We ran DFT-HSE06 on NiSnF6 in R-3 (-1% uniaxial strain along [0001]) and found that its net magnetization is 0.25 μ_B/atom.

We ran DFT (LDA) on Cu4MnSe4 in #121 (external pressure of 8 GPa) and found that its net magnetization is 0.33 μ_B/atom.

We ran AM05 on Co5Al4Si in P4/mmm and found that its net magnetization is 0.08 μ_B/atom.

When MnCd3Te4 in #215 is calculated with DFT-PBEsol (remark: not the ground state), the net magnetization is 0.62 μ_B/atom.